Relaxed structures from a DFT study of these cases:
- Cu on Ga's site with added H near the interface of amorphous SiO2 on amorphous InGaZnO4
- Cu on Ga's site near the interface of amorphous SiO2 on amorphous InGaZnO4

They can include metastable forms and reference structures, such as a clean host or a free molecule. Learned potentials proposed many of the starting structures, and made any amorphous part.

A periodic cell (CuGa19In20O150Si35Zn20, charge -1, net moment 1 μB), relaxed in r2SCAN:
245
Lattice="11 0 0 0 11 0 0 0 26.3236" pbc="T T T"
O 6.89 4.523 0.004
Si 9.287 10.047 0.092
O 4.712 10.28 0.11
O 7.597 9.959 0.17
O 9.748 0.533 0.309
O 6.702 1.87 0.322
O 4.627 3.76 0.515
O 1.561 7.469 0.518
Zn 8.829 2.117 0.596
Zn 0.497 5.763 0.585
Ga 6.258 0.156 0.713
O 2.152 2.512 0.711
O 2.045 10.436 0.799
In 5.426 5.78 0.932
O 9.602 5.994 1.019
O 6.744 7.393 1.132
O 9.987 9.051 1.184
Ga 0.911 8.74 1.917
Zn 2.98 3.901 1.986
In 8.723 7.523 1.989
O 9.03 3.2 2.144
In 1.877 1.031 2.198
O 1.081 4.751 2.197
O 6.079 10.808 2.476
Zn 4.609 9.411 2.648
O 4.325 5.404 2.663
Ga 10.659 3.649 2.84
O 2.66 8.48 2.826
O 6.027 2.869 3.061
O 10.89 7.524 3.093
O 0.725 10.27 3.153
O 0.415 2.038 3.297
O 3.519 10.955 3.259
O 3.142 2.54 3.407
Zn 7.909 2.487 3.532
Zn 3.659 7.009 3.683
O 8.153 8.539 3.707
Ga 5.609 4.513 3.756
In 5.062 1.243 3.937
Zn 7.384 10.283 3.886
O 7.07 5.621 3.978
Zn 0.729 5.961 3.965
O 5.139 8.223 4.126
O 8.574 0.758 4.246
Ga 2.265 9.901 4.152
O 10.28 4.608 4.412
In 10.65 0.607 4.659
Zn 6.793 7.398 4.823
In 9.944 8.29 4.843
O 2.432 6.191 4.915
Ga 2.623 2.232 5.169
O 6.091 10.875 5.245
O 1.806 0.579 5.361
O 7.338 3.011 5.419
O 4.826 4.624 5.416
In 8.252 4.925 5.645
O 2.8 9.055 5.674
O 4.352 1.953 5.852
O 8.589 7.031 5.943
Zn 4.95 9.366 5.895
O 10.704 9.87 5.866
O 0.229 7.027 6.001
Zn 10.93 3.753 6.103
O 10.136 1.952 6.202
O 1.903 3.633 6.155
Ga 3.213 5.035 6.243
In 7.904 1.189 6.443
Ga 1.937 7.574 6.44
Ga 5.656 3.417 6.63
O 6.078 7.902 6.804
O 9.685 4.795 7.221
O 8.236 10.298 7.209
In 2.056 10.518 7.258
O 6.867 4.647 7.447
O 3.169 6.503 7.401
Ga 9.975 6.671 7.392
O 4.311 10.177 7.643
Ga 4.633 0.992 7.712
O 6.196 1.913 7.65
Ga 7.449 8.735 7.741
O 3.98 3.99 7.81
Zn 10.078 9.807 7.823
O 2.827 1.347 8.004
O 1.443 8.647 7.981
Zn 10.598 1.766 8.079
Zn 5.016 7.016 8.177
Ga 2.439 3.054 8.412
O 9.104 8.033 8.392
O 0.42 0.086 8.491
O 8.679 2.048 8.512
O 0.65 3.292 8.69
Ga 7.8 3.701 8.732
O 0.3 6.259 8.684
Ga 10.701 4.708 9.379
In 1.96 7.215 9.443
O 6.701 8.915 9.444
O 3.966 7.896 9.568
Zn 4.473 4.48 9.662
O 4.837 0.797 9.774
O 8.921 4.644 9.843
In 4.774 9.727 9.876
O 6.371 3.475 10.036
Zn 9.006 0.932 10.125
O 5.65 6.018 10.145
O 3.075 3.139 10.214
Zn 0.725 9.983 10.227
O 9.782 10.143 10.268
O 2.951 5.753 10.613
In 8.429 8.604 10.621
Ga 6.142 1.77 10.673
O 2.618 10.355 10.875
O 7.415 0.636 11.116
In 3.137 1.301 11.203
O 0.259 4.978 11.206
O 1.164 8.237 11.161
Ga 4.365 6.861 11.25
O 9.674 2.349 11.399
Cu 6.505 4.923 11.358
Zn 2.014 4.209 11.528
O 9.071 6.9 11.7
In 9.316 4.387 11.928
O 4.628 8.664 11.963
O 5.046 2.075 12.133
O 1.427 2.06 12.195
In 0.181 6.859 12.403
O 7.486 9.192 12.493
Ga 10.717 1.512 12.578
O 7.44 4.325 12.78
In 2.63 9.113 12.785
Zn 7.871 0.175 12.945
O 4.542 6.004 12.931
O 9.88 10.943 13.148
O 2.141 6.972 13.417
Zn 8.432 7.715 13.405
Ga 5.781 9.063 13.432
O 3.388 0.789 13.497
O 2.528 4.314 13.459
Si 4.944 1.244 13.566
O 5.95 10.974 13.553
O 10.207 5.345 13.669
O 10.277 8.314 13.714
Si 3.203 5.777 13.834
O 1.222 10.138 13.835
Si 10.683 9.827 14.088
In 2.109 2.375 14.219
O 10.816 2.417 14.231
O 8.167 1.871 14.327
O 6.681 7.67 14.39
O 4.115 9.14 14.533
In 6.769 3.517 14.566
O 5.147 2.325 14.722
Si 9.476 2.365 15.148
Si 9.755 5.347 15.207
O 3.495 5.761 15.447
O 8.648 6.503 15.487
O 9.047 3.905 15.565
O 6.344 5.205 15.569
Si 6.999 6.644 15.616
O 10.175 10.046 15.621
O 0.055 5.531 16.123
Si 4.082 9.714 16.057
O 2.033 2.157 16.186
O 5.402 10.63 16.265
O 2.786 10.599 16.449
O 9.765 1.508 16.476
O 7.892 10.717 16.757
Si 9.483 10.932 16.761
Si 3.646 5.173 16.947
O 4.422 3.762 16.98
O 6.631 7.385 17.006
O 4.217 8.528 17.146
Si 2.5 1.021 17.201
Si 6.469 0.223 17.303
O 6.334 1.852 17.335
O 2.158 4.978 17.588
Si 0.611 5.424 17.624
Si 4.98 2.579 17.907
Si 5.269 7.535 17.863
O 3.845 1.442 18.025
O 4.481 6.133 17.96
O 10.084 10.578 18.215
O 1.379 0.837 18.343
O 0.486 6.907 18.28
O 10.688 4.388 18.468
O 6.265 10.679 18.818
Si 10.995 0.588 19.098
O 10.121 1.935 19.315
O 5.761 8.12 19.304
O 5.385 3.156 19.364
O 2.521 8.019 19.612
Si 1.067 7.307 19.723
Si 10.409 3.451 19.758
Si 5.774 9.63 19.932
O 3.155 4.063 20.426
O 4.233 9.891 20.367
O 0.092 8.328 20.514
O 0.314 10.953 20.537
O 1.237 5.947 20.566
O 0.72 3.402 20.697
Si 4.733 3.85 20.65
O 9.167 4.018 20.651
O 5.35 5.329 20.884
Si 3.264 8.716 20.882
Si 1.778 4.532 21.1
O 6.637 9.776 21.282
Si 0.573 9.621 21.385
O 4.017 7.553 21.726
O 2.127 9.412 21.787
O 4.973 2.946 21.965
Si 5.029 6.354 22.09
Si 8.833 3.908 22.233
O 7.553 2.961 22.473
O 6.455 6.975 22.462
O 1.93 4.708 22.689
O 8.882 7.989 22.808
O 10.797 9.754 22.77
Si 6.711 10.334 22.819
O 6.05 0.807 22.935
O 8.514 5.364 22.906
Si 6.112 2.409 22.977
O 10.162 3.394 22.992
O 8.303 10.551 23.102
Si 7.857 6.819 23.203
O 4.394 5.494 23.332
Si 9.389 9.408 23.425
Si 2.934 5.023 23.902
O 6.057 9.338 23.885
O 5.785 2.947 24.468
Si 10.565 3.415 24.569
O 2.403 6.315 24.738
O 0.731 2.323 24.804
O 2.969 3.647 24.759
O 7.616 6.847 24.813
O 9.621 9.306 25.007
O 2.983 0.894 25.122
O 2.832 9.062 25.085
O 10.913 4.905 25.16
O 9.129 3.151 25.314
Si 2.237 2.339 25.425
In 8.723 5.234 25.695
Si 2.771 7.555 25.726
In 6.243 8.4 25.667
Si 3.127 10.454 25.914
Si 5.938 3.211 26.061
O 4.331 7.276 26.207

A periodic cell (CuGa19In20O150Si35Zn20, charge -2), relaxed in r2SCAN:
245
Lattice="11 0 0 0 11 0 0 0 26.3236" pbc="T T T"
O 6.887 4.517 0.032
Si 9.281 10.02 0.088
O 4.72 10.286 0.073
O 7.591 9.947 0.15
O 9.741 0.511 0.268
O 6.704 1.863 0.319
O 4.618 3.753 0.516
O 1.546 7.471 0.524
Zn 8.843 2.098 0.593
Zn 0.493 5.756 0.592
Ga 6.26 0.148 0.703
O 2.149 2.5 0.704
O 2.062 10.44 0.794
In 5.42 5.777 0.947
O 9.599 5.999 1.017
O 6.739 7.389 1.135
O 9.972 9.042 1.2
Ga 0.906 8.712 1.948
Zn 2.983 3.889 1.991
In 8.719 7.504 2.022
O 9.049 3.188 2.131
In 1.903 1.016 2.202
O 1.092 4.744 2.188
O 6.099 10.788 2.461
O 4.332 5.382 2.672
Zn 4.646 9.386 2.684
Ga 10.68 3.633 2.836
O 2.661 8.455 2.836
O 6.043 2.853 3.046
O 10.882 7.511 3.115
O 0.743 10.252 3.158
O 0.42 2.013 3.274
O 3.541 10.926 3.253
O 3.15 2.514 3.395
Zn 7.931 2.466 3.52
Zn 3.663 6.986 3.699
O 8.162 8.53 3.727
Ga 5.639 4.497 3.754
In 5.08 1.226 3.93
Zn 7.4 10.272 3.894
O 7.1 5.607 3.958
Zn 0.735 5.96 4.004
O 5.155 8.178 4.125
O 8.604 0.738 4.244
Ga 2.286 9.881 4.16
O 10.302 4.593 4.402
In 10.682 0.59 4.663
O 2.447 6.172 4.931
Zn 6.81 7.37 4.853
In 9.948 8.296 4.881
Ga 2.654 2.224 5.176
O 6.082 10.836 5.217
O 1.843 0.565 5.354
O 7.38 2.985 5.387
O 4.865 4.619 5.417
In 8.288 4.899 5.641
O 2.818 9.033 5.683
O 4.383 1.949 5.83
O 8.603 7 5.931
Zn 4.961 9.345 5.905
O 10.735 9.87 5.892
O 0.245 7.021 6.013
O 1.94 3.636 6.132
Zn 10.981 3.759 6.102
O 10.196 1.954 6.188
Ga 3.253 5.024 6.259
In 7.97 1.183 6.447
Ga 1.95 7.563 6.48
Ga 5.696 3.387 6.618
O 6.086 7.899 6.805
O 9.736 4.785 7.211
O 8.262 10.273 7.179
In 2.092 10.513 7.264
O 6.933 4.594 7.416
O 3.18 6.484 7.418
Ga 9.995 6.655 7.413
O 6.238 1.856 7.598
O 4.317 10.174 7.647
Ga 4.665 0.979 7.723
Ga 7.463 8.723 7.747
O 4.044 3.968 7.813
Zn 10.096 9.812 7.892
O 2.869 1.369 7.995
O 1.464 8.646 8.007
Zn 10.68 1.784 8.068
Zn 5.014 7.012 8.196
O 9.106 8.008 8.375
O 0.496 0.11 8.5
O 8.752 2.033 8.469
Ga 2.517 3.07 8.473
O 0.722 3.307 8.712
Ga 7.853 3.674 8.738
O 0.339 6.257 8.701
Ga 10.745 4.707 9.41
O 6.701 8.938 9.442
In 1.979 7.221 9.5
O 3.947 7.924 9.596
Zn 4.762 4.266 9.673
O 4.852 0.794 9.799
O 8.962 4.652 9.832
O 5.598 6.023 9.867
In 4.767 9.727 9.893
O 6.481 3.353 9.977
Zn 9.022 0.929 10.086
O 9.806 10.136 10.113
Zn 0.77 10.006 10.239
O 3.168 3.179 10.261
Ga 6.225 1.716 10.672
In 8.409 8.698 10.653
O 2.923 5.833 10.793
O 2.692 10.362 10.933
O 7.45 0.509 11.071
O 0.259 4.959 11.233
Cu 6.764 5.577 11.202
Ga 4.458 6.777 11.234
O 1.169 8.281 11.196
In 3.192 1.324 11.265
O 9.658 2.357 11.352
Zn 2.03 4.213 11.551
O 9.116 7.006 11.656
In 9.28 4.352 11.941
O 4.67 8.527 12.034
O 5.156 2.148 12.137
O 1.417 2.041 12.16
In 0.169 6.86 12.39
Ga 10.689 1.517 12.549
O 7.509 9.227 12.551
O 7.46 4.846 12.736
In 2.656 9.057 12.786
Zn 7.907 0.207 12.961
O 10.015 10.843 12.952
O 4.52 5.757 13.099
O 2.14 6.958 13.446
Zn 8.449 7.703 13.411
O 3.447 0.927 13.521
O 2.402 4.278 13.533
Ga 5.803 9.104 13.475
O 5.933 0.017 13.565
Si 5.021 1.353 13.596
O 10.193 5.372 13.65
O 10.315 8.289 13.75
In 5.941 4.265 13.944
Si 3.085 5.72 13.918
O 1.302 10.092 13.905
Si 10.737 9.817 14.039
O 8.245 1.795 14.058
In 1.999 2.321 14.244
O 10.797 2.384 14.213
O 6.72 7.766 14.479
O 4.111 9.163 14.546
O 5.253 2.509 14.678
Si 9.354 2.376 15.035
Si 9.72 5.321 15.187
O 9.011 3.902 15.48
O 3.391 5.726 15.521
O 8.658 6.513 15.529
O 10.134 10.14 15.518
O 6.264 5.337 15.619
Si 7.025 6.718 15.691
O 0.039 5.493 16.109
Si 4.07 9.726 16.071
O 2.032 2.142 16.222
O 5.361 10.683 16.264
O 9.617 1.561 16.415
O 2.766 10.581 16.506
O 7.856 10.671 16.745
Si 9.434 10.98 16.683
O 4.396 3.763 17.029
Si 3.604 5.16 17.02
O 6.678 7.417 17.113
Si 2.498 1.016 17.242
O 4.251 8.534 17.15
Si 6.455 0.216 17.306
O 6.337 1.834 17.392
Si 0.568 5.412 17.617
O 2.119 4.962 17.668
Si 4.99 2.574 17.926
Si 5.27 7.535 17.901
O 4.455 6.146 17.992
O 3.846 1.441 18.057
O 10.085 10.612 18.12
O 0.457 6.906 18.266
O 1.385 0.847 18.401
O 10.628 4.405 18.475
O 6.249 10.633 18.812
Si 10.958 0.588 19.064
O 10.088 1.936 19.295
O 5.383 3.154 19.391
O 5.705 8.1 19.37
O 2.492 8.039 19.599
Si 10.366 3.449 19.747
Si 1.049 7.299 19.704
Si 5.747 9.626 19.951
O 3.126 4.008 20.447
O 4.207 9.909 20.388
O 1.251 5.942 20.547
O 0.06 8.295 20.512
O 0.206 10.921 20.507
O 0.675 3.408 20.693
Si 4.71 3.838 20.665
O 9.125 4.001 20.652
O 5.288 5.335 20.884
Si 3.227 8.732 20.875
Si 1.752 4.519 21.095
O 6.615 9.793 21.297
Si 0.518 9.608 21.363
O 3.965 7.567 21.735
O 2.078 9.437 21.76
O 4.966 2.948 21.988
Si 4.982 6.366 22.087
Si 8.809 3.894 22.235
O 7.547 2.927 22.487
O 6.416 6.972 22.452
O 1.897 4.712 22.686
O 8.843 7.971 22.807
O 10.758 9.734 22.758
Si 6.683 10.326 22.84
O 8.469 5.349 22.896
O 6.024 0.799 22.975
Si 6.1 2.401 22.998
O 10.146 3.401 22.991
O 8.274 10.533 23.14
Si 7.814 6.803 23.199
O 4.359 5.504 23.332
Si 9.361 9.383 23.434
Si 2.902 5.025 23.902
O 6.023 9.313 23.884
O 5.783 2.961 24.48
Si 10.551 3.417 24.568
O 2.377 6.314 24.745
O 0.718 2.325 24.8
O 2.95 3.647 24.752
O 7.577 6.826 24.809
O 9.617 9.258 25.012
O 2.972 0.892 25.102
O 2.826 9.057 25.082
O 10.899 4.907 25.158
O 9.117 3.151 25.314
Si 2.225 2.334 25.421
In 8.71 5.233 25.705
Si 2.756 7.554 25.733
In 6.222 8.394 25.676
Si 3.129 10.455 25.903
Si 5.936 3.207 26.076
O 4.315 7.267 26.214

A periodic cell (CuGa19In20O150Si35Zn20, charge +2, net moment 2 μB), relaxed in r2SCAN:
245
Lattice="11 0 0 0 11 0 0 0 26.3236" pbc="T T T"
O 6.88 4.544 -0.001
Si 9.343 10.095 0.11
O 4.736 10.271 0.146
O 7.647 9.957 0.18
O 6.731 1.89 0.418
O 9.769 0.551 0.541
O 1.567 7.458 0.521
Zn 8.85 2.158 0.6
O 4.653 3.74 0.601
Zn 0.452 5.783 0.588
Ga 6.304 0.148 0.732
O 2.162 2.484 0.75
O 2.076 10.385 0.83
In 5.409 5.796 0.926
O 9.542 6.021 1.002
O 6.602 7.503 1.182
O 10.031 9.023 1.155
In 8.611 7.594 1.843
Ga 0.955 8.733 1.864
Zn 3.038 3.856 1.968
In 1.913 0.983 2.204
O 9.107 3.227 2.196
O 1.108 4.725 2.201
O 6.097 10.801 2.511
Zn 4.657 9.374 2.641
O 4.333 5.402 2.703
O 2.772 8.443 2.827
Ga 10.75 3.6 2.873
O 0.055 7.472 3.079
O 6.063 2.836 3.213
O 0.769 10.234 3.164
O 3.539 10.927 3.333
O 0.523 2.022 3.394
Zn 7.91 2.451 3.439
O 3.205 2.544 3.477
O 8.21 8.549 3.655
Ga 5.585 4.506 3.792
Zn 3.725 6.993 3.75
Zn 7.463 10.293 3.842
O 7.046 5.622 3.91
Zn 0.89 5.903 3.871
In 5.062 1.203 4.013
Ga 2.297 9.802 4.135
O 5.187 8.243 4.247
O 8.598 0.832 4.255
O 10.432 4.517 4.519
In 10.681 0.589 4.669
In 10.022 8.142 4.75
Zn 6.897 7.417 4.819
O 2.475 6.133 4.985
Ga 2.589 2.184 5.181
In 8.46 4.924 5.319
O 6.243 10.916 5.301
O 1.776 0.547 5.447
O 4.817 4.567 5.475
O 7.332 3.161 5.671
O 2.713 9.007 5.713
O 10.529 9.824 5.75
O 8.659 6.934 5.825
Zn 5.107 9.352 5.937
O 4.286 1.846 5.965
O 0.276 7.023 6.125
O 10.105 1.829 6.346
O 1.887 3.526 6.32
Zn 10.879 3.626 6.325
Ga 3.199 4.937 6.294
In 7.913 1.19 6.369
Ga 1.998 7.501 6.508
Ga 5.688 3.481 6.748
O 6.271 7.966 6.88
O 9.452 4.756 7.278
In 2.111 10.455 7.26
O 3.273 6.434 7.433
Ga 10.078 6.584 7.488
Zn 10.048 9.799 7.605
O 4.335 10.101 7.613
O 8.171 10.503 7.605
Ga 4.592 0.926 7.711
O 6.182 1.84 7.682
O 6.51 4.918 7.777
O 3.984 3.888 7.896
Zn 5.333 6.593 7.94
Ga 7.561 8.767 7.92
O 1.715 8.573 8.213
O 2.829 1.216 8.325
Zn 10.38 1.622 8.326
O 9.279 8.077 8.271
Ga 2.382 3.006 8.426
O 0.376 10.951 8.393
O 8.532 2.237 8.558
Ga 7.997 4.071 8.591
O 0.484 6.058 8.723
O 0.558 3.188 8.796
In 2.363 6.913 9.43
Ga 6.92 1.468 9.501
O 4.608 7.474 9.586
Ga 10.791 4.647 9.703
O 6.956 8.964 9.675
O 5.177 0.63 9.751
Zn 4.835 4.062 9.782
In 4.869 9.522 9.807
O 8.952 4.98 9.909
Zn 0.98 9.634 9.941
O 6.631 3.304 9.97
O 3.145 3.049 10.239
O 3.544 5.525 10.613
O 2.898 10.089 10.702
O 10.387 10.503 10.692
In 3.125 1.104 10.822
Cu 8.117 6.445 10.799
In 8.502 9.663 10.872
O 7.8 0.81 11.045
O 1.463 8.038 11.076
O 6.414 5.699 11.237
O 0.607 5.057 11.312
O 9.792 2.786 11.438
Ga 4.75 6.691 11.477
O 9.264 7.643 11.489
Zn 2.411 4.234 11.571
Ga 10.497 1.082 11.674
In 7.755 3.026 11.796
O 1.249 1.639 11.857
O 4.756 8.501 12.057
In 0.176 6.975 12.338
O 7.056 5.07 12.43
O 5.723 2.621 12.469
Zn 10.855 3.916 12.73
In 2.693 9.032 12.739
O 7.551 9.473 12.743
O 3.591 1.05 12.911
O 9.86 0.132 13.217
Zn 7.846 0.393 13.25
O 4.382 5.791 13.181
Si 5.04 1.51 13.491
O 2.236 4.297 13.481
O 2.073 7.025 13.496
Zn 8.531 7.981 13.549
Ga 5.762 9.231 13.532
O 5.926 0.161 13.612
O 10.151 5.586 13.592
O 10.425 8.496 13.671
O 1.31 10.368 13.741
In 1.765 1.627 13.926
O 8.174 2.265 13.857
In 5.613 4.245 14.017
Si 2.914 5.711 13.972
Si 10.746 10.023 14.068
O 10.843 2.628 14.159
O 6.631 7.79 14.38
O 4.038 9.294 14.483
O 4.862 2.462 14.778
Si 9.392 2.607 14.914
Si 9.739 5.527 15.166
O 8.643 6.729 15.395
O 9.059 4.098 15.453
O 6.405 5.296 15.487
O 3.325 5.673 15.535
Si 6.984 6.761 15.604
O 10.267 10.19 15.603
O 2.213 2.01 15.841
O 0.022 5.704 16.112
Si 4.006 9.715 16.08
O 9.501 1.623 16.175
O 5.313 10.634 16.276
O 2.683 10.529 16.515
Si 9.387 0.075 16.633
O 7.812 10.727 16.559
O 4.381 3.783 17.04
O 6.586 7.386 17.03
O 4.171 8.45 17.047
Si 2.457 1.041 17.106
Si 3.514 5.131 17.062
Si 6.435 0.211 17.274
O 6.263 1.822 17.365
Si 0.518 5.508 17.639
O 2.023 4.904 17.66
Si 4.935 2.571 17.941
Si 5.201 7.514 17.875
O 3.745 1.468 17.994
O 4.377 6.135 17.998
O 1.183 1.108 18.084
O 9.927 10.809 18.12
O 0.531 6.992 18.284
O 10.509 4.551 18.472
O 6.327 10.61 18.771
Si 10.902 0.764 18.995
O 10.016 2.081 19.306
O 5.678 8.119 19.303
O 5.324 3.129 19.41
O 2.553 8.086 19.633
Si 1.093 7.385 19.737
Si 10.299 3.595 19.767
Si 5.781 9.631 19.928
O 0.382 0.046 20.345
O 3.109 4.084 20.419
O 4.256 9.962 20.374
O 0.095 8.425 20.47
O 1.254 6.043 20.614
O 0.642 3.521 20.652
Si 4.686 3.89 20.672
O 9.093 4.145 20.723
O 5.283 5.386 20.88
Si 3.271 8.802 20.909
Si 1.744 4.589 21.095
Si 0.566 9.752 21.287
O 6.655 9.768 21.274
O 4.026 7.649 21.777
O 2.105 9.531 21.758
O 4.931 3.038 22.023
Si 5.009 6.408 22.103
Si 8.805 3.973 22.305
O 6.466 6.974 22.483
O 7.514 3.046 22.555
O 10.714 9.945 22.621
O 1.913 4.674 22.696
Si 6.665 10.372 22.798
O 6.004 0.847 22.855
O 8.892 8.062 22.887
Si 6.072 2.442 22.995
O 10.148 3.417 23.015
O 8.534 5.414 23.08
O 8.234 10.611 23.157
O 4.368 5.541 23.345
Si 7.852 6.897 23.263
Si 9.394 9.528 23.407
Si 2.915 5.029 23.897
O 5.974 9.397 23.869
O 5.749 2.878 24.531
Si 10.571 3.414 24.584
O 2.347 6.318 24.72
O 0.734 2.322 24.841
O 2.964 3.674 24.81
O 7.586 6.947 24.878
O 9.75 9.514 24.98
O 2.843 9.062 25.088
O 2.991 0.893 25.168
O 10.906 4.901 25.194
O 9.13 3.147 25.329
Si 2.244 2.344 25.446
In 8.712 5.252 25.625
In 6.159 8.448 25.636
Si 2.754 7.542 25.697
Si 3.147 10.441 25.921
Si 5.947 3.204 26.097
O 4.308 7.246 26.174

A periodic cell (CuGa19In20O150Si35Zn20), relaxed in r2SCAN:
245
Lattice="11 0 0 0 11 0 0 0 26.3236" pbc="T T T"
Si 9.334 10.086 0.107
O 4.763 10.294 0.08
O 7.641 9.969 0.179
O 6.731 1.898 0.397
O 9.773 0.557 0.456
O 1.563 7.473 0.525
Zn 8.849 2.156 0.625
O 4.651 3.754 0.583
Zn 0.462 5.782 0.604
Ga 6.301 0.162 0.736
O 2.172 2.499 0.737
O 2.113 10.424 0.811
In 5.423 5.802 0.952
O 9.556 6.026 0.999
O 6.656 7.478 1.167
O 10.029 9.036 1.163
In 8.655 7.585 1.9
Ga 0.943 8.72 1.91
Zn 3.02 3.873 1.983
In 1.912 0.995 2.204
O 9.077 3.225 2.209
O 1.093 4.731 2.21
O 6.085 10.797 2.498
O 4.318 5.398 2.698
Zn 4.64 9.385 2.686
O 2.72 8.45 2.847
Ga 10.723 3.605 2.884
O 10.994 7.464 3.092
O 0.765 10.259 3.129
O 6.041 2.838 3.182
O 3.529 10.928 3.319
O 0.493 2.017 3.366
O 3.183 2.547 3.467
Zn 7.896 2.478 3.507
O 8.215 8.581 3.662
Ga 5.58 4.503 3.794
Zn 3.688 6.993 3.752
O 7.045 5.614 3.884
Zn 0.842 5.904 3.924
Zn 7.431 10.304 3.884
In 5.048 1.21 4.01
O 5.171 8.215 4.208
Ga 2.264 9.843 4.167
O 8.596 0.826 4.263
O 10.405 4.527 4.514
In 10.68 0.59 4.681
Zn 6.874 7.418 4.802
In 9.999 8.148 4.807
O 2.462 6.131 4.984
Ga 2.601 2.208 5.194
O 6.161 10.897 5.274
O 1.816 0.553 5.413
In 8.435 4.953 5.364
O 4.816 4.575 5.472
O 7.332 3.15 5.61
O 2.761 8.999 5.702
O 10.78 9.777 5.718
O 8.598 6.969 5.808
Zn 5.058 9.335 5.933
O 4.302 1.891 5.96
O 0.269 6.981 6.144
O 10.146 1.838 6.335
O 1.89 3.552 6.302
Zn 10.886 3.637 6.344
Ga 3.205 4.949 6.309
In 7.961 1.233 6.399
Ga 1.995 7.511 6.519
Ga 5.679 3.466 6.745
O 6.234 7.949 6.848
O 8.297 10.364 7.217
O 9.474 4.767 7.258
In 2.106 10.453 7.256
O 3.292 6.443 7.431
Ga 10.139 6.552 7.582
Zn 10.135 9.75 7.563
O 4.315 10.113 7.62
Ga 4.582 0.936 7.723
O 6.188 1.816 7.667
O 6.563 4.899 7.707
Ga 7.588 8.758 7.805
O 3.995 3.898 7.914
Zn 5.375 6.568 7.96
O 9.295 8.066 8.248
O 1.722 8.543 8.187
O 2.82 1.238 8.282
Zn 10.405 1.592 8.348
O 0.405 10.927 8.378
O 8.519 2.175 8.51
Ga 2.393 3.014 8.46
Ga 8.013 4.058 8.627
O 0.569 3.173 8.796
O 0.533 6.01 8.763
In 2.391 6.927 9.443
Ga 6.884 1.472 9.529
O 6.959 9.273 9.476
O 4.666 7.473 9.594
Ga 10.783 4.603 9.748
O 5.128 0.677 9.75
Zn 4.836 4.069 9.84
In 4.864 9.539 9.782
O 6.63 3.316 9.935
O 8.984 4.92 9.913
Zn 0.978 9.678 9.984
O 3.141 3.055 10.264
O 3.555 5.539 10.636
O 2.91 10.108 10.702
O 10.368 10.544 10.689
In 8.508 9.641 10.811
In 3.152 1.119 10.893
O 7.787 0.84 11.044
Cu 8.007 6.561 10.954
O 1.488 8.045 11.077
O 0.62 5.047 11.343
O 6.388 5.661 11.283
O 9.334 7.72 11.428
O 9.791 2.769 11.456
Ga 4.781 6.687 11.512
Zn 2.416 4.248 11.604
Ga 10.496 1.075 11.714
In 7.743 3.039 11.789
O 1.256 1.63 11.894
O 4.744 8.503 12.062
In 0.152 6.987 12.311
O 5.69 2.578 12.405
O 7.026 5.003 12.49
Zn 10.816 3.926 12.738
In 2.689 9.019 12.744
O 7.506 9.489 12.652
O 3.588 1.04 12.976
Zn 7.83 0.401 13.173
O 4.38 5.804 13.219
O 9.851 0.125 13.258
Zn 8.503 7.962 13.371
Si 5.06 1.527 13.509
O 2.258 4.29 13.516
O 2.052 7.019 13.503
Ga 5.776 9.242 13.513
O 5.93 0.16 13.642
O 10.123 5.599 13.599
O 10.393 8.472 13.706
O 1.3 10.336 13.745
O 8.155 2.27 13.857
In 1.759 1.638 13.965
In 5.618 4.223 14.036
Si 2.908 5.72 13.989
Si 10.733 9.999 14.081
O 10.823 2.634 14.157
O 6.693 7.813 14.359
O 4.05 9.269 14.494
O 4.917 2.454 14.807
Si 9.375 2.603 14.906
Si 9.725 5.524 15.175
O 9.051 4.09 15.468
O 6.362 5.345 15.499
O 8.652 6.71 15.482
O 3.286 5.713 15.565
Si 7.002 6.785 15.597
O 10.293 10.181 15.634
O 2.071 2.007 15.896
O 0.036 5.673 16.105
Si 3.999 9.713 16.075
O 9.491 1.619 16.177
O 5.312 10.616 16.297
O 2.679 10.534 16.497
Si 9.392 0.072 16.63
O 7.817 10.717 16.573
O 4.368 3.796 17.041
O 6.572 7.445 17.008
Si 2.425 1.038 17.107
Si 3.514 5.149 17.069
O 4.136 8.462 17.074
Si 6.439 0.21 17.268
O 6.267 1.821 17.363
Si 0.521 5.503 17.63
O 2.032 4.924 17.703
Si 4.922 2.564 17.909
Si 5.197 7.531 17.86
O 3.74 1.463 17.969
O 4.392 6.141 18.007
O 9.915 10.811 18.131
O 1.227 1.029 18.188
O 0.508 6.992 18.277
O 10.515 4.552 18.479
O 6.337 10.625 18.779
Si 10.893 0.743 19.02
O 10.024 2.08 19.309
O 5.678 8.125 19.3
O 5.309 3.114 19.392
O 2.542 8.098 19.611
Si 1.089 7.384 19.719
Si 10.303 3.592 19.764
Si 5.785 9.636 19.917
O 0.288 0.036 20.41
O 3.106 4.063 20.444
O 4.26 9.966 20.369
O 0.094 8.41 20.477
O 1.27 6.045 20.598
O 0.637 3.527 20.666
Si 4.687 3.868 20.659
O 9.093 4.136 20.721
O 5.28 5.366 20.865
Si 3.27 8.804 20.884
Si 1.743 4.593 21.099
Si 0.556 9.732 21.306
O 6.655 9.771 21.268
O 4.018 7.639 21.746
O 2.109 9.536 21.737
O 4.951 3.012 22.007
Si 5.002 6.4 22.076
Si 8.807 3.962 22.302
O 7.527 3.019 22.548
O 6.459 6.963 22.451
O 1.896 4.708 22.7
O 10.752 9.872 22.677
Si 6.688 10.358 22.796
O 6.021 0.831 22.886
O 8.88 8.039 22.86
Si 6.082 2.43 22.997
O 10.148 3.418 23.022
O 8.518 5.401 23.061
O 8.265 10.598 23.126
Si 7.836 6.882 23.247
O 4.362 5.541 23.323
Si 9.394 9.489 23.412
Si 2.912 5.047 23.896
O 6.023 9.361 23.858
O 5.754 2.898 24.519
Si 10.572 3.426 24.593
O 2.368 6.338 24.728
O 0.74 2.336 24.833
O 2.966 3.686 24.793
O 7.574 6.932 24.857
O 9.707 9.445 24.988
O 3.002 0.914 25.132
O 2.852 9.072 25.083
O 10.915 4.916 25.187
O 9.139 3.161 25.347
Si 2.252 2.357 25.439
In 8.712 5.264 25.638
Si 2.763 7.562 25.716
In 6.179 8.456 25.659
Si 3.166 10.464 25.901
Si 5.948 3.215 26.092
O 4.314 7.266 26.203
O 6.882 4.551 26.317
